amorphous HfO2 with 6.7 OH/nm², reaction O-[C4H12NSi]* + MoO2Cl2 → O-MoO2Cl* + [C4H12NSi]Cl at a full inhibitor layer of bis(dimethylamino)dimethylsilane (bound by SiMe2(NMe2)2 + H* → SiC4H12N* + C2H7N; 1.7 per nm²), less one molecule per cell,, 1.19 nm² cell, gas at 10 Pa | transition-state theory on rev-vdW-DF2//r2SCAN+rVV10 (remark: not checked against measurements; one patch of a glass that a learned potential made; with estimated vibrations) | log10 of the net rate per site in s⁻¹, ignoring competing reactions (250 °C) -6.8 | log10 of the net rate per site in s⁻¹, ignoring competing reactions (400 °C) -5.4 | log10 of the net rate per site in s⁻¹, ignoring competing reactions (550 °C) -4.6
amorphous RuO2 film on Ru(0001) bearing 3.8 OH/nm² (model of the native oxide on Ru), reaction O-H* + Hf(NMe2)4 → O-Hf(NMe2)3* + HNMe2 (Hf(NMe2)4 = tetrakis(dimethylamido)hafnium) at a full inhibitor layer of acetylacetone (enol) (bound by Hacac + OH* → C5H7O2* + H2O; 2.5 per nm²), less one molecule per cell,, 1.57 nm² cell | r2SCAN+rVV10 (remark: not checked against measurements; one patch of a glass that a learned potential made; other bonds change too) | reaction energy (from the separated reactants to the adsorbed products) -2.91 eV | reaction energy (from the separated reactants to the separated products) -3.25 eV